Computed values

## Au₃Ag₇Zn (P3), neutral Ag vacancy (next to 7 Ag, 2 Au and 2 Zn), 33-atom simulation cell, with respect to the elemental phases
GGA-PBEsol results
formation energy: 0.9 eV

## VMo₂NbS₈ (Cm), neutral S-on-Mo antisite (site 1 of 2), 24-atom supercell
BEEF-vdW results
average DOS within approximately ±0.4 eV of the Fermi level: 0.468 states/eV per atom

## PtAl₄Si (R3̄m), neutral Si self-interstitial, 24-atom simulation cell, with respect to the elemental phases
HSE06 hybrid DFT results
remark: doubtful: it includes the strain energy of another functional's geometry
formation energy: 1.7 eV

## Zr₅Zn (P4/mmm), In-on-Zn substitution, 25% In-doped
GGA-PBEsol results
average DOS within approximately ±0.4 eV of the Fermi level: 1.126 states/eV per atom

## SrCaNCl (R3m), (112̄0) slab, 7.5-Å-thick slab
r2SCAN meta-GGA results
conduction band minimum below the vacuum level: 1.3 eV

## Mg₂PbS₃ (P3̄m1), (112̄0) slab, 7.6-Å-thick slab
r2SCAN+D3(BJ) results
remark: doubtful: it includes the strain energy of another functional's geometry
specific surface energy: 0.7 J/m^2

## Na₂SnBr₄ (Cmmm), Tl-on-Sn substitution, site fraction 1/4
AM05 results
substitution energy: 0.8 eV

## Nb₃TeI₇ (P3m1), two-dimensional structure, 1 monolayer
r2SCAN+D3(BJ) results
energy of cleavage: 0.3 J/m^2